Computed values

Crystal, System, Theory, Remark, Result
amorphous Ti38Ba31Nb31 oxide, -, r²SCAN with HSE06's shift, a learned potential made the glass, computed Tauc gap energy ET 4.475 eV; n at 633 nm 2.040
amorphous Si45Ba30B18La7 oxide, -, r²SCAN, a learned potential made the glass, static relative permittivity 8.726
AsSbS glass (atomic ratio As:Sb:S = 24:7:69), -, r²SCAN+rVV10, a learned potential made the glass, harmonic specific heat at 500 K 0.493 J/(g K); harmonic specific heat at 600 K 0.499 J/(g K)
Hf26.9Zr5.1Ba2O66 glass, -, r²SCAN+rVV10, a learned potential made the glass, mass density 8.553 g/cc; modulus of elasticity in tension 129.266 GPa; average cation coordination number 6.490; average distance between bonded atoms 2.173 Å; formation energy -3.699 eV atom⁻¹
"Ga–Sn–Zn–Zr–O glass (19.5 at.% Ga, 8.9 at.% Sn, 7 at.% Zn, 3.5 at.% Zr and 61.1 at.% O)", -, r²SCAN+rVV10, a learned potential made the glass, mass density 5.658 g/cc; modulus of elasticity in tension 113.414 GPa; average cation coordination number 4.987; average distance between bonded atoms 1.981 Å; formation energy -2.032 eV atom⁻¹
Hf22.3Si9Ti2O66.7 glass, -, r²SCAN+rVV10, a learned potential made the glass, harmonic specific heat at 500 K 0.398 J/(g K); harmonic specific heat at 600 K 0.415 J/(g K)
Si2N2O glass, silicon-on-nitrogen antisite defect, HSE, this method missed its lab check in oxides; a learned potential made the glass, σ[ε_vert(+2→+1) − E_VBM] over sites 0.56 eV; σ[ε_vert(+1→0) − E_VBM] over sites 0.88 eV; σ[ε_vert(0→+1) − E_VBM] over sites 0.46 eV; σ[ε_vert(0→-1) − E_VBM] over sites 0.75 eV; σ[ε_vert(-1→0) − E_VBM] over sites 0.33 eV
SbTeSe glass (atomic ratio Sb:Te:Se = 42:23:35), -, r²SCAN+rVV10, a learned potential made the glass; its conductivities tend to be high, k_min(300 K) in the Cahill-Pohl model 0.25 W m-1 K-1; high-temperature amorphous limit of thermal conductivity (Cahill–Pohl) 0.25 W m-1 K-1; longitudinal wave velocity 2.26 km s⁻¹; shear wave velocity 1.20 km s⁻¹
InGaZnO4 glass, "substitutional thallium impurity at the gallium site, site-averaged", HSE, this method missed its lab check; a learned potential made the glass, "Et − EV, vertical transition +1 → 0 1.80 eV; +1 → 0 charge transition level below the conduction band bottom, atoms fixed in the relaxed structure of charge state +1 0.94 eV; Et − EV, vertical transition -1 → 0 1.67 eV; -1 → 0 charge transition level below the conduction band bottom, atoms fixed in the relaxed structure of charge state -1 1.06 eV; Et − EV, vertical transition -2 → -1 1.23 eV; -2 → -1 charge transition level below the conduction band bottom, atoms fixed in the relaxed structure of charge state -2 1.46 eV"
amorphous Zr60Hf40 oxynitride with 50% N, -, r²SCAN+rVV10, a learned potential made the glass, mass density 7.361 g/cc; modulus of elasticity in tension 155.881 GPa; average cation coordination number 5.979; average distance between bonded atoms 2.153 Å; formation energy -2.632 eV atom⁻¹
"Nb–La–O glass (18.8 at.% Nb, 13.6 at.% La and 67.5 at.% O)", -, r²SCAN+rVV10, a learned potential made the glass; this method failed its lab check; its conductivities tend to be low, κAF(300 K) 0.676 W m-1 K-1; thermal diffusivity a (T = 300 K) 0.316 mm²/s
amorphous Hf92La8 oxide, -, r²SCAN+rVV10, a learned potential made the glass; this method failed its lab check; its conductivities tend to be low, κAF at 100 K 0.416 W m-1 K-1; κAF at 150 K 0.576 W m-1 K-1; κAF at 200 K 0.700 W m-1 K-1; κAF at 250 K 0.790 W m-1 K-1; κAF at 400 K 0.934 W m-1 K-1; κAF at 500 K 0.978 W m-1 K-1